Calculated properties

Task: estimate the r2SCAN result for Pt2VS6 [C2/m, #12] (remark: doubtful: the run may have ended in a false, metastable or unconverged electronic or spin state).
Answer: calculated electronic band gap 0.0 eV

Task: estimate the MS-B86bl result for AgRhMg4 [P4/mmm, #123] (at 1.5 GPa).
Answer: V/N 18 Å³ per atom

Task: estimate the r2SCAN+D3(BJ) result for TiNaK2OF5 [I4mm, #107].
Answer: mean electronic dielectric constant ε_∞ 2.245, direction-averaged n(0) 1.498 and optical anisotropy Δn (n_e − n_o) 0.051

Task: estimate the M05-2X result for Li2SiF6 [P-31m, #162].
Answer: calculated lowest direct band-gap energy E_dir 15.46 eV

Task: estimate the PBEsol result for InGaAl2P4 [Cm].
Answer: lowest optical-branch frequency at the BZ center (negative for an imaginary mode) 65.18 cm^-1, mean electronic dielectric constant ε_∞ 9.508 and direction-averaged n(0) 3.083

Task: estimate the PBEsol result for In5PdCa [P4/mmm, #123].
Answer: ρ(300 K) 13 μΩ cm

Q: What does r2SCAN give for GaAlP2 [P21/m]?
A: The V/N is 21 Å³ per atom.

Task: estimate the r2SCAN result for SnGe4Si [Imm2, #44].
Answer: formation energy 0.1 eV per atom

Q: What does HSE03 give for Al2SnFe3 [P4/mmm, #123] (remark: doubtful)?
A: The elastic constant C11 is 102.0 GPa, the elastic constant C12 is 83.89 GPa, the elastic constant C13 is 54.08 GPa, the elastic constant C33 is 77.18 GPa and the elastic constant C44 is -193.2 GPa.

Task: estimate the PBEsol result for HfSi3C4 [P-4m2, #115] (remark: without LO-TO splitting).
Answer: highest optical phonon frequency at Γ 845 cm^-1

Q: What does B3PW91 give for SnZrO4 [I-4m2, #119] (+1.6% biaxial strain in the (001) plane)?
A: The calculated lowest direct band-gap energy E_dir is 5.383 eV.

Q: What does PBEsol give for TlY2CsSe4 [P-6m2, #187]?
A: The electron band mass is 0.63 m_e.

Q: What does PBE0 give for LaKCsFrI6 [F-43m, #216] (remark: doubtful: the cell and its end members may not have kept one structure)?
A: The enthalpy of mixing ΔH_mix from the Fm-3m end members Fr2KLaI6 and Cs2KLaI6 is 0.004 meV atom⁻¹.

Task: estimate the LDA result for Ga2Al2SbAs3 [Pmm2, #25] (+0.75% biaxial strain in the (001) plane).
Answer: V/N 24 Å³ per atom

Q: What does HSE06 give for Si7C [Amm2, #38]?
A: The calculated electronic band gap is 0.0 eV.

Task: estimate the r2SCAN result for In2GaNaBr6 [R-3, #148] (on the lattice of NaGaIn2Cl6).
Answer: calculated lowest direct band-gap energy E_dir 2.428 eV